Computed values

Formula	Space group	Case	Functional	Magnetic moment of Bi (in the lowest state) [μB]	Relaxation volume (in the lowest state) [Å³]	Shortest Bi-Hf distance (in the lowest state) [Å]
hexagonal Hf	#194	Bi diffusion via vacancies, on Hf's site, paired with a vacancy of Hf	r2SCAN	0	-6.3	3.10